absorbed moisture (a single H2O, molecular or as two -OH groups) in low-density amorphous InGaZnO4 at 5.53 g/cc, at a site beside a void where it rests at charge 0 as two hydroxyls, with O bonded to Ga at 1.94 Å, In at 2.27 Å, and O bonded to Zn at 1.94 Å, In at 2.09 Å
functional: DFT (r2SCAN)
remark: a learned potential made the glass; not checked against measurements, and a related check on crystals missed; one site in one model
energy as two hydroxyls less that as the whole molecule: -0.45 eV

amorphous Ga-Zn oxide (Ga:Zn = 5:1), O atom (bonded to 2 Ga and 1 Zn; 3.88 Å from the defect) at an O vacancy holding one H (charge -1; as H on metal; the missing O was bonded to 2 Ga and 2 Zn; nearest metals Ga at 1.4 Å, Ga at 1.7 Å, Ga at 2.1 Å, Ga at 3.0 Å and Ga at 3.6 Å)
functional: HSE06 on r²SCAN geometries
remark: such values missed their lab check; a learned potential made the glass; metals trap two of the electrons, and in HSE06 such forms are almost never as stable as charge +1; the sign means little, as η is near 1
quadrupole coupling C_Q of ¹⁷O: -4.24 MHz

amorphous Si3N4, reaction Si-N + HCl → Si-Cl + H-N of one molecule with one Si-N bond, at one 1.77 Å bond picked for a low transition state, with the attacked Si bonded to 4 N, and the leaving N to 3 Si at angles of 108° and 123° to the bond
functional: r²SCAN+rVV10
remark: this method missed its lab check on reaction energies; a learned potential made the glass; the molecule splits at another bond first; the attacked bond doesn't fully break
free energy of reaction (each gas at 1 bar, 25 °C): 2.02 eV
free energy of reaction (each gas at 1 bar, 400 °C): 2.65 eV
free energy of reaction (each gas at 1 bar, 900 °C): 3.46 eV

the reaction AlHI* → AlH* + I* on Cu(111)
functional: harmonic transition-state theory on optB88-vdW//rev-vdW-DF2
remark: the same calculation in rev-vdW-DF2 missed its lab check on barriers
log10 of the backward rate constant in s⁻¹ (300 °C, per site at unit coverages): 11.9

bare Mo(110) surface, reaction Mo(PhEt)2 → Mo(PhEt)* + PhEt* (Mo(PhEt)2 = bis(ethylbenzene)molybdenum) at a full inhibitor layer of butylphosphonic acid (bound by BuPO3H2 → PC4H10O3* + ½ H2; 5.9 per nm²), surface cell area 1.54 nm²
functional: rev-vdW-DF2//r²SCAN+rVV10
remark: not checked against measurements; a structure isn't fully relaxed; a surface atom is drawn up, over an unknown barrier; from a constrained structure, not a true saddle; its electronic state is in doubt
transition-state energy (relative to the separated reactants): 8.68 eV
activation barrier (from the adsorbed state): 9.11 eV
shift of the transition-state energy by the inhibitor (inhibited less uninhibited surface, each at its best site): 11.58 eV

chlorine-passivated silicon (110) surface, reaction SiH2(g) + Cl* → SiH2Cl* (insertion in a surface bond) at a surface Si atom, 1.25 nm² supercell
functional: RPBE//r²SCAN+rVV10
remark: not checked against measurements; a structure isn't fully relaxed; includes the strain of a crowded layer
transition-state energy (relative to the separated reactants): 0.64 eV

V_O defect in the interface region of a-SiO2 on a-InGaZnO4, 1.2 Å into the amorphous InGaZnO4 from interface 2, total charge +1, reaction: H in the O vacancy → the vacancy + H on a nearby anion
functional: r²SCAN + transition-state theory with a kT/h prefactor
remark: one path at one site in one model; not checked against measurements
log10 of the zero-point-corrected forward rate per second (at 125 °C): 0.9
log10 of the zero-point-corrected forward rate per second (at 400 °C): 6.1

CHCC* dissociation to CH* and C2* on the silicon-terminated (021) surface of C49-phase TiSi2 (a < c < b setting)
functional: rev-vdW-DF2
C-C distance in the transition state (breaking bond): 2.12 Å
magnitude of the transition state's imaginary frequency (rigid slab): 337 cm-1
net Bader charge on the adsorbate in the transition state: -3.16 e
zero-point correction to the forward barrier: -0.09 eV

amorphous HfO2 with 6.7 OH per nm², reaction O-H* + Hf(NMe2)4 → O-Hf(NMe2)3* + HNMe2 (Hf(NMe2)4 = tetrakis(dimethylamido)hafnium) at a full inhibitor layer of 1,3-dimethylimidazol-2-ylidene (bound by IMe + H* → C5H9N2*; 0.8 per nm²), 1.19 nm² cell
functional: optB88-vdW//r²SCAN+rVV10
remark: not checked against measurements; crowded by its periodic images; one patch of a glass that a learned potential made
activation barrier (from the adsorbed state): 0.14 eV

process e⁻ + CF3CHF → CF3⁻ + CHF (DEA, gas phase), parent molecule: 1,2,2,2-tetrafluoroethyl radical
functional: ωB97M-V//ωB97X-D3(BJ)
remark: not checked against measurements
thermochemical threshold energy at 0 K: 2.04 eV

amorphous In-Ga-Zn-O (In:Ga:Zn = 1:1:2), O atom (bonded to 2 In and 1 Zn; 3.02 Å from the defect) at interstitial H (charge +1; as a hydroxyl; nearest metals Ga at 2.3 Å, Zn at 2.4 Å, Zn at 2.5 Å, Zn at 2.6 Å and In at 3.1 Å)
functional: LAK on r²SCAN geometries
remark: such values missed their lab check; a learned potential made the glass
quadrupole coupling C_Q of ¹⁷O: 4.67 MHz

adsorbed B2H6 on a dried amorphous SiO2 surface having strained, exposed Si atoms and 1.4 free OH groups per nm², adsorbed as the whole molecule, 0.69 per square nanometre
functional: r²SCAN+rVV10
remark: one small patch, and a learned potential made the glass; the surface is metastable, as it has a lower form
deformation energy of the surface: 0.01 eV
deformation energy of the adsorbate: 0.00 eV
interaction energy of the deformed adsorbate and surface: -0.39 eV
nonlocal dispersion term of the adsorption energy: -0.20 eV

cubic indium oxide, Sc-on-In substitution, charge +1, spin 1/2, on the In site with 6 O at a mean 2.19 Å, about C1 symmetry, nucleus: In with 5 O at 2.08 to 2.19 Å, 2.52 Å from the atom with the most spin
functional: DD-PBE0 on HSE06 geometries
quadrupole coupling eQVzz/h of ¹¹⁵In: -127 MHz
net spin on the atom (in its Voronoi cell): -0.007 electrons

gas-phase reaction SiMe3(NEt2) + H2O → SiMe3(OH) + HNEt2
functional: ωB97M(2)//PBE0-D3(BJ)
remark: not checked against measurements
reaction enthalpy at 298 K: -48.7 kJ/mol

Ni2CaSi2 in I4/mmm, single-crystalline, specularity parameter p = 0, average over crystal orientations
functional: RPBE + a Boltzmann size-effect model
remark: not checked against measurements; its bulk resistivity comes from a calculation that missed its lab check
thin-film resistivity at 295 K (5 nm thick): 23.3 μΩ cm
thin-film resistivity at 295 K (10 nm thick): 18.5 μΩ cm
thin-film resistivity at 295 K (20 nm thick): 16.1 μΩ cm
thin-film resistivity at 295 K (50 nm thick): 14.6 μΩ cm

amorphous In-Ga-Zn-O (In:Ga:Zn = 1:3:6), O atom (neighbours Ga at 1.87 Å (which has 4 O), Zn at 2.07 Å (4 O), Zn at 2.07 Å (4 O), In at 2.24 Å (5 O)), quenched sample no. 3, free of defects, convolved with a 1 eV broadening function, energies calibrated on the observed peak of ZnO
functional: r²SCAN with half a core hole
remark: such values missed their lab check; a learned potential made the glass
onset of the O K-edge absorption (where the cross-section reaches 0.25 Mb): 532.04 eV
centroid of the O K-edge absorption (over 528 to 548 eV): 538.95 eV
peak energy of the O K-edge absorption (1st of 3 peaks): 534.7 eV
peak energy of the O K-edge absorption (2nd of 3 peaks): 537.5 eV
peak energy of the O K-edge absorption (3rd of 3 peaks): 543.8 eV

the gas-phase dissociative ionization e⁻ + CHClI → CClI⁺ + H + 2 e⁻
functional: PBE0-D3(BJ)//ωB97X-D3(BJ)
remark: not checked against measurements
thermochemical threshold energy at 0 K: 12.29 eV

otherwise H-covered Ge(001)-2×1, reaction Br* + H* → HBr(g) (recombinative desorption) at the two atoms of one dimer (Ge-Br and Ge-H), 2.56 nm² cell
functional: transition-state theory on RPBE//r²SCAN+rVV10
remark: r2SCAN+rVV10 missed its lab check on barriers; the products lie above the transition state; the saddle may be that of another motion
log10 of the rate constant of crossing the barrier in s⁻¹ (300 °C): 0.3
log10 of the rate constant of crossing the barrier in s⁻¹ (400 °C): 2.4
log10 of the rate constant of crossing the barrier in s⁻¹ (500 °C): 4.0

Ag2Sr in Imma, r2SCAN-optimized geometry with lattice parameters a < b < c
functional: r²SCAN+SOC
product ρλ of resistivity and mean free path (constant mean free path, along a): 15.7 ×10⁻¹⁶ Ω m²
product ρλ of resistivity and mean free path (constant mean free path, along b): 23.1 ×10⁻¹⁶ Ω m²
product ρλ of resistivity and mean free path (constant mean free path, along c): 18.7 ×10⁻¹⁶ Ω m²
product ρλ of resistivity and mean free path (constant mean free path, from the conductivity's mean over directions): 18.7 ×10⁻¹⁶ Ω m²

the aqueous cleavage of the Si-O bond of SiF2-O in the ring SiF2O(SiH2O) (a cluster model of strained SiO2) by acid hydrolysis with H3O⁺, 3 further explicit waters, etchant at 1 mol/L, associative path
functional: ωB97M-V/C-PCM//B3LYP-D4
remark: this method missed its lab check; no saddle was found, so a constrained structure stands in for it; probably too high, as the hydronium must stay beside the bond
Gibbs energy of the first transition state relative to the separated reactants (Si-O forms, 25 °C): 38.8 kJ/mol

hydrogen interstitial defect in a-Ga-Zn-O, Ga/Zn = 1/5, model 2 (150 atoms/cell)
functional: HSE06 (relaxed in HSE06) + transition-state theory with r²SCAN prefactors
remark: a learned potential made the glass; the activation energy is too high, to judge by measurements
activation energy of the defect's diffusivity (charge +1, 100 to 400 °C): 1.26 eV
log10 of the diffusivity's Arrhenius prefactor in cm²/s (charge +1, 100 to 400 °C): -1.3

model 3 of the SiO2/Si(001) interface, Si dangling bond (backed by three Si, a centre of the Pb family) with added SH near the interface, 0.9 Å on the silicon side of interface no. 1
functional: hybrid DFT (HSE06)
remark: one site in one model; the site was built around H, so may be tight; a lower structure may be missing; not checked against measurements
passivation reaction energy (negative if exothermic) exchanging atoms with orthorhombic S8 and H2 molecules (Fermi level at mid-gap of Si): -1.53 eV
passivation reaction energy (negative if exothermic) from H2S, releasing 1/2 H2 (Fermi level at mid-gap of Si): -1.10 eV

perovskite SrTiO3 with 1 Hf for Ti in 4 formula units, (001) film clamped to the lattice of SrMoO3, space group P1, pseudocubic axes a ≤ b
functional: DFT (PBEsol)
remark: the same calculation in r2SCAN+rVV10 missed its lab check; for one orientation of the dopants; the cell is polar, so this may be a frozen ferroelectric's response; r2SCAN+rVV10 missed a lab check of how strain shifts anatase's soft mode; omits the quantum motion that keeps real SrTiO3 non-polar
soft-mode frequency along a: 154 cm-1
soft-mode frequency along b: 35 cm-1
soft-mode frequency along c: 230 cm-1
soft-mode share of the ionic permittivity along a: 0.15
soft-mode share of the ionic permittivity along b: 0.11
soft-mode share of the ionic permittivity along c: 0.29

O-doped wurtzite AlN with O on 6.25% of anion sites and charge-compensating vacancies on 2.08% of cation sites, (0001) thin film biaxially strained by +1%, Al47N45O3 simulation cell
functional: r²SCAN+rVV10
remark: not checked against measurements
longitudinal sound speed along c at open circuit: 10.74 km/s